{"formula": "Fe2TiSi", "sg": "Fm-3m", "xc": "r²SCAN", "Fröhlich effective mass for holes [m_e]": 0.57, "Frohlich mass (electron) [m_e]": 2.1}